DFT results

The (100) surface of V₈N in P4₂/mnm (17.2 Å film) was studied in LDA, where its DOS near EF (about ±0.2 eV) equals 1.085 states/eV per atom.
The (11-20) surface of KPF6 in R-3 (7.3 Å film) was studied in PET-MAD-S 1.6 (machine-learned potential), where its surface energy per unit area equals 0.13 J/m2.
Within r2SCAN, a neutral La vacancy in LaRuPd2Al4 in R-3m (32-atom cell) is found to have a DOS near EF (about ±0.4 eV) of 0.369 states/eV per atom.
Within r²SCAN+SOC, Mo₄W₃Nb₂ in P3̄m1 (remark: doubtful: it includes the strain energy of another functional's geometry) is found to have a heat of formation of -0.09 eV/atom.